Within HSE06, regular Si-Si bond + 2 Cl, SiO₂/Si(001) interface, model 2 (at a depth of 1.9 Å in the Si from interface 1) (remark: one site in one model; shallow levels aren't counted; its depth differs with its charge) is found to have a charge state stable for all Fermi levels in the Si band gap of 0.00 e.

Within r2SCAN, the V_O + 2F defect close to the Si₄O₅N₂/Si(001) interface (d_int = 1.5 Å (in a-Si₄O₅N₂, from interface #1)) (remark: one site in one model; shallow levels aren't counted) is found to have a charge state stable for all Fermi levels in the Si band gap of 0.00 e.

Within HSE06, a Si dangling bond (backed by three Si) with added Cl near the interface of HfSiO4 on Si(001) (0.7 Å into the Si from interface 1, the upper (001) face of Si against HfSiO4) (remark: one site in one model; shallow levels aren't counted; a lower structure may be missing) is found to have a charge state stable for all Fermi levels in the Si band gap of 0.00 e.